Simulation summary

Compound & Space group & Case & Theory & Remark & Result \\
\hline
fluorinated alpha-Al2O3(0001), 10.2 F/nm² & - & reaction Al* + 3 F* + 2 N2H4(g) → Al vacancy + AlF3(N2H4)2(g) at a top Al atom (originally bonded to 3 F and 3 O), in a rebuilt form of the surface, 1.37 nm² cell & rev-vdW-DF2//r2SCAN+rVV10 & not checked against measurements; the surface has many rebuilt forms, and lower ones may exist & overall reaction energy per atom removed 1.39 eV \\
the reaction Ir(acac)(CO)2* → Ir(acac)(CO)* + CO* on Ir(211) precovered with 2.2 Si per nm² & - & 1.82 nm² cell, acac: acetylacetonate & r2SCAN+rVV10//rev-vdW-DF2 & the same calculation in rev-vdW-DF2 missed its lab check on clean surfaces' barriers; it binds differently on the clean surface & energy of the transition state less that on the clean surface, both relative to the gas 1.12 eV \\
Pca2_1 Hf0.5Zr0.5O2 (011) slab in vacuum (8 cation layers) & - & polar axis c, Hf and Zr in alternate planes, with 1 × (O replaced by NH) on each face per 37 Å² cell & r2SCAN+rVV10 & not checked against measurements; includes the effect of the field from its faces' net charge; the bare film is only metastable; it may have no barrier to the lower form; only metastable & energy change from the bare film (per O replaced by NH, taking up NH3 and giving off H2O, negative if favorable) 1.080 eV \\
fluorinated ZnO(10-10) in the wurtzite structure, 11.9×10¹⁴ F/cm² & - & ligand transfer F* + Htfac → tfac* + HF (tfac = trifluoroacetylacetonate), which hands tfac to a top Zn atom (originally bonded to 4 F and 1 O), 1.34 nm² cell & r2SCAN+rVV10 & the surface is metastable, as it has a lower form & Bader charge of the reacting F atom at the transition state -0.76 e; Bader charge of the reacting H atom at the transition state 0.68 e \\
hydroxylated monoclinic ZrO2(001) with 7.5 bridging OH per nm² & - & etch step *Zr + *OH + HF(g) + NH3(g) → *Zr-F + H2O(g) + NH3(g) (HF turning OH into H2O, with NH3 as the proton's relay), 1.07 nm² cell & HSE06-D3(BJ)//r2SCAN+rVV10 & - & computed gap of the thin slab with its surface states (before the step) 5.52 eV; highest occupied level of the slab (before the step, relative to vacuum) -7.86 eV; lowest unoccupied level of the slab (before the step, relative to vacuum) -2.35 eV; computed gap of the thin slab with its surface states (after the step, with any gaseous product gone) 5.58 eV; highest occupied level of the slab (after the step, with any gaseous product gone, relative to vacuum) -7.99 eV; lowest unoccupied level of the slab (after the step, with any gaseous product gone, relative to vacuum) -2.41 eV \\
reactant complex of the gas-phase protolysis Ti(N(CH3)2)2Cl2 + HCOOH → Ti(N(CH3)2)(HCOO)Cl2 + HN(CH3)2 & - & singlet & ωB97X-D3(BJ) & - & H-N distance (bond that the reaction forms) 4.32 Å; H-N Mayer bond order (bond that the reaction forms) 0.00 \\
reaction Co(cyclo[C(CHCH3)CHCHCHCH])* → Co* + cyclo[C(CHCH3)CHCHCHCH]* on Co/Si-terminated CoSi2(110) & - & - & harmonic transition-state theory on RPBE//rev-vdW-DF2 & - & log10 of the backward rate constant in s⁻¹ (300 °C, per site at unit coverages) 7.6 \\
4H-silicon carbide & - & complex formed by vanadium incorporated on the Si sublattice and a native C interstitial, 4H polytype, charge +2, spin 1/2, on the quasi-cubic site of Si, about Cs symmetry, nucleus: Si with 4 C at 1.87 to 1.90 Å, 4.09 Å from the atom with the most spin, mean of 2 alike & DD-PBE0 on HSE06 geometries & - & net spin on the atom (in its Voronoi cell) 0.013 electrons \\
β-gallium(III) oxide & C2/m, #12 & complex formed by In incorporated on the Ga sublattice and Zn incorporated on the Ga sublattice, charge 0, spin 1/2, on the Ga site with 4 O at a mean 1.84 Å and the Ga site with 6 O at a mean 2.00 Å, about Cs symmetry, nucleus: Ga with 4 O at 1.83 to 1.87 Å, 4.44 Å from the atom with the most spin, mean of 2 alike & DD-PBE0 on HSE06 geometries & - & net spin on the atom (in its Voronoi cell) 0.001 electrons \\
initially bare monoclinic WO3(001), after replacing 0.9 O per nm² by 2 F each & - & 1.08 nm² cell & r2SCAN+rVV10 & - & highest occupied level of the slab's upper half (relative to vacuum) -8.52 eV; lowest unoccupied level of the slab's upper half (relative to vacuum) -6.94 eV \\
gallium zinc oxide (amorphous, 1 Ga per 1 Zn) & - & O atom (bonded to 1 Ga and 3 Zn; 3.35 Å from the defect) at interstitial H (charge -1; as a hydroxyl; nearest metals Zn at 2.3 Å, Zn at 2.5 Å, Zn at 2.6 Å, Zn at 2.6 Å and Ga at 2.8 Å) & HSE06 on r2SCAN geometries & such values missed their lab check; a learned potential made the glass; metals trap two of the electrons & quadrupole coupling C_Q of ¹⁷O 4.94 MHz \\
additional Sn atom in organosilicate glass (SiCOH) containing one CH3 group for every three Si & - & charge +2, mean over cells' lowest sites & r2SCAN & this method missed its lab check; the glass is a bond-switching model & distance from Sn to its nearest atom 2.30 Å \\
the gas-phase ligand exchange Ru(Me-amd)2(CO)2 + BCl3 → Ru(Me-amd)Cl(CO)2 + BCl2N(C(CH3)(NCH3))(CH3) & - & Me-amd: N,N'-dimethylacetamidinate & ωB97X-D3(BJ) (ωB97X-V for some structures) & - & reaction entropy at 298 K and 1 bar 29.7 J/(mol K); zero-point contribution to the reaction enthalpy 1.9 kJ/mol \\
amorphous SiO2 on β-Ga2O3(001) & - & O atom (bonded to 2 Si at 1.62 to 1.63 Å with an angle of 130°; 6.2 Å into the amorphous SiO2 from the interface) in a stack & HSE06 ΔSCF & atoms' shifts narrowly missed their lab check; one small model of the interface; includes this model's interface dipole & core-level O 1s binding-energy shift (relative to the mean line inside the β-Ga2O3) 0.81 eV \\
bare Cu(111) & - & C atom (bonded to H and 2 C; one of 5 alike) of intact adsorbed aniline, coverage 1.14 per nm² & PBEsol ΔSCF on r2SCAN+rVV10 geometries & not checked against measurements & core-level C 1s binding-energy shift (relative to C bonded to H and 2 C in gaseous aniline, a mean over 5 such atoms, after adding the adsorbate-free surface's work function) -0.49 eV \\
ruthenium & Fm-3m, #225 & in tension along [221], other stresses relaxed & r2SCAN & past the first instability in r2SCAN & true tensile stress (at 5% tensile strain) 23.3 GPa; true tensile stress (at 7.5% tensile strain) 31.7 GPa; true tensile stress (at 10% tensile strain) 38.2 GPa; true tensile stress (at 12.5% tensile strain) 42.3 GPa; true tensile stress (at 15% tensile strain) 43.4 GPa; true tensile stress (at 16.2% tensile strain) 42.8 GPa \\